Computed values

Formula  System  Functional  Nearest surface Ru distance from adsorbate N [Å]  Intra-adsorbate N–H bond length [Å]
NH3 adsorbed on Ru(0001) precovered with 1.3 PhEt per nm²  1.59 nm² cell, PhEt: ethylbenzene  rev-vdW-DF2  2.20  1.02